Computed values

| crystal | system | method | remark | result |
|---|---|---|---|---|
| bare TiN(100) | reaction Co(CO)3(NO) → Co(CO)2(NO)* + CO*, 1.16 nm² cell | optB88-vdW//r²SCAN+rVV10 | r2SCAN+rVV10 missed its lab check on barriers; from a constrained structure, not a true saddle; its electronic state is in doubt; the adsorbed molecule has a nearly broken bond | activation barrier (from the adsorbed state) 0.75 eV |
| amorphous HfO2 with 6.7 OH per nm², carrying the product of Mo(CO)6 → Mo(CO)5* + CO | reaction Mo(CO)5* + H2 → Mo(CO)4(H2)* + CO, 1.19 nm² cell | r²SCAN+rVV10 | not checked against measurements; one patch of a glass that a learned potential made; the ligand could probably leave far faster unaided | activation barrier (from the adsorbed state) 1.21 eV; transition-state energy (relative to the separated reactants) 1.10 eV |